Computed values

1. rutile ruthenium oxide: PBEsol+DMFT highest long-lived on-site d-electron moment in the paramagnetic (PM) phase 0.689 Bohr magnetons, max. instantaneous d moment 1.673 Bohr magnetons, m*/m_band 1.722
2. CaNi2GeSi (space group P4/nmm, No. 129): PBEsol+DMFT highest long-lived on-site d-electron moment in the paramagnetic (PM) phase 0.061 Bohr magnetons, max. instantaneous d moment 0.981 Bohr magnetons, m*/m_band 1.158
3. Ba2TaNbO6 (space group Pmma, No. 51), 2/2 SL: PBEsol+DMFT highest long-lived on-site d-electron moment in the paramagnetic (PM) phase 0.240 Bohr magnetons, max. instantaneous d moment 1.524 Bohr magnetons, m*/m_band 1.158
4. RuC (space group P-6m2): PBEsol+DMFT highest long-lived on-site d-electron moment in the paramagnetic (PM) phase 0.122 Bohr magnetons, max. instantaneous d moment 1.622 Bohr magnetons, m*/m_band 1.179
5. Mo3W3Ge2 (space group R-3, No. 148), 2/2 SL: PBEsol+DMFT highest long-lived on-site d-electron moment in the paramagnetic (PM) phase 0.000 Bohr magnetons, max. instantaneous d moment 1.738 Bohr magnetons, m*/m_band 1.054
6. sodium titanium disulfide (space group P-3m1, No. 164): PBEsol+DMFT highest long-lived on-site d-electron moment in the paramagnetic (PM) phase 0.375 Bohr magnetons, max. instantaneous d moment 1.539 Bohr magnetons, m*/m_band 1.417
7. HfPtCo4 (space group F-43m, No. 216): PBEsol+DMFT highest long-lived on-site d-electron moment in the paramagnetic (PM) phase 0.670 Bohr magnetons, max. instantaneous d moment 1.548 Bohr magnetons, m*/m_band 1.992
8. TaNbFe4Pt2 (space group P4/mmm, No. 123), 2/2 SL: PBEsol+DMFT highest long-lived on-site d-electron moment in the paramagnetic (PM) phase 0.878 Bohr magnetons, max. instantaneous d moment 1.970 Bohr magnetons, m*/m_band 2.004
9. V2Cr2GaSnC2 (space group P3m1), 1 + 1 superlattice: PBEsol+DMFT highest long-lived on-site d-electron moment in the paramagnetic (PM) phase 0.599 Bohr magnetons, max. instantaneous d moment 2.015 Bohr magnetons, m*/m_band 1.382
10. CaRu2Ni3 (space group P6/mmm, No. 191): PBEsol+DMFT highest long-lived on-site d-electron moment in the paramagnetic (PM) phase 0.356 Bohr magnetons, max. instantaneous d moment 1.546 Bohr magnetons, m*/m_band 1.755
11. Fe2RuRhPt2 (space group P4mm), 2 + 2 superlattice: PBEsol+DMFT highest long-lived on-site d-electron moment in the paramagnetic (PM) phase 2.271 Bohr magnetons, max. instantaneous d moment 2.660 Bohr magnetons
12. LaPrFe2Ge6 (space group Pmn21, No. 31), 2/2 SL: PBEsol+DMFT highest long-lived on-site d-electron moment in the paramagnetic (PM) phase 0.218 Bohr magnetons, max. instantaneous d moment 1.697 Bohr magnetons, m*/m_band 1.238